Computed values

## interstitial H near the interface of HfO2/SiO2 on Si0.75Ge0.25(001) strained to Si, 0.7 Å into the amorphous SiO2 from interface 4, the lower (001) face of Si0.75Ge0.25 against SiO2, bonded to 1 O at charge +1, bonded to 1 Si at charge -1
hybrid DFT (HSE06) results
remark: one site in one model; one charge is only metastable; the defect moves or rebonds away from this site; not converged with the cell's size; its depth differs with its charge; this method missed its lab check
transition level above valence band of Si0.75Ge0.25 (0/-1): -0.87 eV
transition level below conduction band of Si0.75Ge0.25 (0/-1): 1.78 eV
transition level above valence band of amorphous HfO2 (0/-1): 2.64 eV
transition level below conduction band of amorphous HfO2 (0/-1): 2.91 eV
transition level above valence band of amorphous SiO2 (0/-1): 3.22 eV
transition level below conduction band of amorphous SiO2 (0/-1): 4.25 eV

## interstitial H near the SiO₂/Si₀.₇₅Ge₀.₂₅(001) interface, with the Si₀.₇₅Ge₀.₂₅ strained to Si, depth of 5.6 Å in amorphous SiO₂ from interface 1, 1 O neighbor(s) in charge state +1, 1 Si neighbor(s) in charge state -1
HISS results
remark: one site in one model; one charge is only metastable; the same calculation in HSE06 missed its lab check
transition level above valence band of Si0.75Ge0.25 (+1/0): 1.43 eV

## H interstitial at the interface of coherently strained Si₀.₇₅Ge₀.₂₅ on Si(001), in the Si₀.₇₅Ge₀.₂₅, 4.1 Å from interface 1, relaxed at charge +1 with bonds to 1 Ge + 1 Si and at charge -1 with bonds to 1 Si
HISS results
remark: one site in one model; a metastable level in HSE06; the same calculation in HSE06 missed its lab check
transition level above valence band of Si0.75Ge0.25 (+1/0): 0.90 eV
transition level above valence band of Si0.75Ge0.25 (0/-1): 0.52 eV